Simulation summary

* gas-phase reaction AlCl(OH)2 → Al(OH)2 + Cl: a collision-limit estimate on r2SCAN-D4//PBE0-D3(BJ) (remark: not checked against measurements) log₁₀ of the upper-bound high-pressure-limit rate coefficient in s⁻¹ at 200 °C -37.2, log₁₀ of the upper-bound high-pressure-limit rate coefficient in s⁻¹ at 300 °C -27.8, log₁₀ of the upper-bound high-pressure-limit rate coefficient in s⁻¹ at 400 °C -21.3
* gas-phase reaction BiH2(OEt) → BiH2 + OEt: a collision-limit estimate on PBE0-D3(BJ) (remark: not checked against measurements) log₁₀ of the upper-bound high-pressure-limit rate coefficient in s⁻¹ at 200 °C -4.8, log₁₀ of the upper-bound high-pressure-limit rate coefficient in s⁻¹ at 300 °C -0.7, log₁₀ of the upper-bound high-pressure-limit rate coefficient in s⁻¹ at 400 °C 2.2
* gas-phase reaction [CuMe]2 → 2 CuMe: a collision-limit estimate on PBE0-D3(BJ) (remark: not checked against measurements) log₁₀ of the upper-bound high-pressure-limit rate coefficient in s⁻¹ at 200 °C 4.1, log₁₀ of the upper-bound high-pressure-limit rate coefficient in s⁻¹ at 300 °C 6.1, log₁₀ of the upper-bound high-pressure-limit rate coefficient in s⁻¹ at 400 °C 7.5
* gas-phase reaction SeH(nPr) → SeH + nPr: a collision-limit estimate on CCSD(T)//PBE0-D3(BJ) (remark: not checked against measurements) log₁₀ of the upper-bound high-pressure-limit rate coefficient in s⁻¹ at 200 °C -11.1, log₁₀ of the upper-bound high-pressure-limit rate coefficient in s⁻¹ at 300 °C -6.0, log₁₀ of the upper-bound high-pressure-limit rate coefficient in s⁻¹ at 400 °C -2.5
* gas-phase reaction ZnCl(NH2) → ZnCl + NH2: a collision-limit estimate on CCSD(T)//PBE0-D3(BJ) (remark: not checked against measurements) log₁₀ of the upper-bound high-pressure-limit rate coefficient in s⁻¹ at 200 °C -21.6, log₁₀ of the upper-bound high-pressure-limit rate coefficient in s⁻¹ at 300 °C -14.8, log₁₀ of the upper-bound high-pressure-limit rate coefficient in s⁻¹ at 400 °C -10.0
* gas-phase reaction SnMe3(NHiPr) → SnMe3 + NHiPr: a collision-limit estimate on r2SCAN-D4//PBE0-D3(BJ) (remark: not checked against measurements) log₁₀ of the upper-bound high-pressure-limit rate coefficient in s⁻¹ at 200 °C -10.2, log₁₀ of the upper-bound high-pressure-limit rate coefficient in s⁻¹ at 300 °C -4.9, log₁₀ of the upper-bound high-pressure-limit rate coefficient in s⁻¹ at 400 °C -1.3
* the gas-phase reaction Hf(hmds)(OMe)3 → Hf(OMe)3 + hmds, hmds: bis(trimethylsilyl)amido: a collision-limit estimate on r2SCAN-D4//PBE0-D3(BJ) (remark: not checked against measurements) log₁₀ of the upper-bound high-pressure-limit rate coefficient in s⁻¹ at 200 °C -26.3, log₁₀ of the upper-bound high-pressure-limit rate coefficient in s⁻¹ at 300 °C -17.8, log₁₀ of the upper-bound high-pressure-limit rate coefficient in s⁻¹ at 400 °C -11.8
* gas-phase reaction SiCl2(NMe2)2 → SiCl(NMe2)2 + Cl: a collision-limit estimate on ωB97M(2)//PBE0-D3(BJ) (remark: not checked against measurements) log₁₀ of the upper-bound high-pressure-limit rate coefficient in s⁻¹ at 200 °C -35.6, log₁₀ of the upper-bound high-pressure-limit rate coefficient in s⁻¹ at 300 °C -26.3, log₁₀ of the upper-bound high-pressure-limit rate coefficient in s⁻¹ at 400 °C -19.8
* gas-phase reaction SbCl2(NH2) → SbCl2 + NH2: a collision-limit estimate on PBE0-D3(BJ) (remark: not checked against measurements) log₁₀ of the upper-bound high-pressure-limit rate coefficient in s⁻¹ at 200 °C -12.6, log₁₀ of the upper-bound high-pressure-limit rate coefficient in s⁻¹ at 300 °C -7.3, log₁₀ of the upper-bound high-pressure-limit rate coefficient in s⁻¹ at 400 °C -3.7
* gas-phase reaction NiCl2(cod) → NiCl2 + cod, cod: 1,5-cyclooctadiene: a collision-limit estimate on ωB97M-V//PBE0-D3(BJ) (remark: not checked against measurements; unsure, as CCSD(T) disagrees; a ground state's spin is unsure) log₁₀ of the upper-bound high-pressure-limit rate coefficient in s⁻¹ at 200 °C 5.2, log₁₀ of the upper-bound high-pressure-limit rate coefficient in s⁻¹ at 300 °C 7.5, log₁₀ of the upper-bound high-pressure-limit rate coefficient in s⁻¹ at 400 °C 9.1
* gas-phase reaction MgMe2 → MgMe + Me: a collision-limit estimate on ωB97M-V//PBE0-D3(BJ) (remark: not checked against measurements) log₁₀ of the upper-bound high-pressure-limit rate coefficient in s⁻¹ at 200 °C -13.2, log₁₀ of the upper-bound high-pressure-limit rate coefficient in s⁻¹ at 300 °C -7.9, log₁₀ of the upper-bound high-pressure-limit rate coefficient in s⁻¹ at 400 °C -4.1
* gas-phase reaction Cu(MeCp) → Cu + MeCp: a collision-limit estimate on ωB97M-V//PBE0-D3(BJ) (remark: not checked against measurements) log₁₀ of the upper-bound high-pressure-limit rate coefficient in s⁻¹ at 200 °C -7.2, log₁₀ of the upper-bound high-pressure-limit rate coefficient in s⁻¹ at 300 °C -3.1, log₁₀ of the upper-bound high-pressure-limit rate coefficient in s⁻¹ at 400 °C -0.1
* gas-phase reaction Zr(NMe2)3(NEtMe) → Zr(NMe2)3 + NEtMe: a collision-limit estimate on ωB97M(2)//PBE0-D3(BJ) (remark: not checked against measurements) log₁₀ of the upper-bound high-pressure-limit rate coefficient in s⁻¹ at 200 °C -21.5, log₁₀ of the upper-bound high-pressure-limit rate coefficient in s⁻¹ at 300 °C -14.3, log₁₀ of the upper-bound high-pressure-limit rate coefficient in s⁻¹ at 400 °C -9.2
* gas-phase reaction Fe(CO)4(SMe2) → Fe(CO)3(SMe2) + CO: a collision-limit estimate on PBE0-D3(BJ) (remark: not checked against measurements; a ground state's spin is unsure) log₁₀ of the upper-bound high-pressure-limit rate coefficient in s⁻¹ at 200 °C 5.2, log₁₀ of the upper-bound high-pressure-limit rate coefficient in s⁻¹ at 300 °C 7.8, log₁₀ of the upper-bound high-pressure-limit rate coefficient in s⁻¹ at 400 °C 9.6
* gas-phase reaction La(hfac)3 → La(hfac)2 + hfac, hfac: hexafluoroacetylacetonato: a collision-limit estimate on ωB97M(2)//PBE0-D3(BJ) (remark: not checked against measurements) log₁₀ of the upper-bound high-pressure-limit rate coefficient in s⁻¹ at 200 °C -31.1, log₁₀ of the upper-bound high-pressure-limit rate coefficient in s⁻¹ at 300 °C -21.9, log₁₀ of the upper-bound high-pressure-limit rate coefficient in s⁻¹ at 400 °C -15.4
* gas-phase reaction [Sr(NMe2)2]2 → 2 Sr(NMe2)2: a collision-limit estimate on CCSD(T)//PBE0-D3(BJ) (remark: not checked against measurements) log₁₀ of the upper-bound high-pressure-limit rate coefficient in s⁻¹ at 200 °C -12.5, log₁₀ of the upper-bound high-pressure-limit rate coefficient in s⁻¹ at 300 °C -7.1, log₁₀ of the upper-bound high-pressure-limit rate coefficient in s⁻¹ at 400 °C -3.2
* gas-phase reaction Ti(vinyl)(OMe)3 → Ti(OMe)3 + vinyl: a collision-limit estimate on CCSD(T)//PBE0-D3(BJ) (remark: not checked against measurements) log₁₀ of the upper-bound high-pressure-limit rate coefficient in s⁻¹ at 200 °C -10.0, log₁₀ of the upper-bound high-pressure-limit rate coefficient in s⁻¹ at 300 °C -4.7, log₁₀ of the upper-bound high-pressure-limit rate coefficient in s⁻¹ at 400 °C -0.9
* the gas-phase reaction GeMe2Cl2 → GeMeCl2 + Me: a collision-limit estimate on ωB97M-V//PBE0-D3(BJ) (remark: not checked against measurements) log₁₀ of the upper-bound high-pressure-limit rate coefficient in s⁻¹ at 200 °C -17.6, log₁₀ of the upper-bound high-pressure-limit rate coefficient in s⁻¹ at 300 °C -11.3, log₁₀ of the upper-bound high-pressure-limit rate coefficient in s⁻¹ at 400 °C -6.9
* gas-phase reaction ZrF4(NHMe2) → ZrF4 + HNMe2: a collision-limit estimate on PBE0-D3(BJ) (remark: not checked against measurements) log₁₀ of the upper-bound high-pressure-limit rate coefficient in s⁻¹ at 200 °C 6.6, log₁₀ of the upper-bound high-pressure-limit rate coefficient in s⁻¹ at 300 °C 8.6, log₁₀ of the upper-bound high-pressure-limit rate coefficient in s⁻¹ at 400 °C 10.0
* gas-phase reaction SiH3(NHMe) → SiH3 + NHMe: a collision-limit estimate on r2SCAN-D4//PBE0-D3(BJ) (remark: not checked against measurements) log₁₀ of the upper-bound high-pressure-limit rate coefficient in s⁻¹ at 200 °C -22.1, log₁₀ of the upper-bound high-pressure-limit rate coefficient in s⁻¹ at 300 °C -15.1, log₁₀ of the upper-bound high-pressure-limit rate coefficient in s⁻¹ at 400 °C -10.2
* gas-phase reaction YCp2(iBu) → YCp2 + iBu: a collision-limit estimate on CCSD(T)//PBE0-D3(BJ) (remark: not checked against measurements; the program warned about an electronic state) log₁₀ of the upper-bound high-pressure-limit rate coefficient in s⁻¹ at 200 °C -11.0, log₁₀ of the upper-bound high-pressure-limit rate coefficient in s⁻¹ at 300 °C -5.4, log₁₀ of the upper-bound high-pressure-limit rate coefficient in s⁻¹ at 400 °C -1.5
* gas-phase reaction MoF3(OH)2 → MoF3(OH) + OH: a collision-limit estimate on r2SCAN-D4//PBE0-D3(BJ) (remark: not checked against measurements) log₁₀ of the upper-bound high-pressure-limit rate coefficient in s⁻¹ at 200 °C -20.7, log₁₀ of the upper-bound high-pressure-limit rate coefficient in s⁻¹ at 300 °C -13.8, log₁₀ of the upper-bound high-pressure-limit rate coefficient in s⁻¹ at 400 °C -9.0
* gas-phase reaction PCl2(NHtBu) → PCl2 + NHtBu: a collision-limit estimate on CCSD(T)//PBE0-D3(BJ) (remark: not checked against measurements) log₁₀ of the upper-bound high-pressure-limit rate coefficient in s⁻¹ at 200 °C -15.6, log₁₀ of the upper-bound high-pressure-limit rate coefficient in s⁻¹ at 300 °C -9.4, log₁₀ of the upper-bound high-pressure-limit rate coefficient in s⁻¹ at 400 °C -5.0
* gas-phase reaction Os(PF3)5 → Os(PF3)4 + PF3: a collision-limit estimate on ωB97M(2)//PBE0-D3(BJ) (remark: not checked against measurements) log₁₀ of the upper-bound high-pressure-limit rate coefficient in s⁻¹ at 200 °C -5.1, log₁₀ of the upper-bound high-pressure-limit rate coefficient in s⁻¹ at 300 °C -0.8, log₁₀ of the upper-bound high-pressure-limit rate coefficient in s⁻¹ at 400 °C 2.2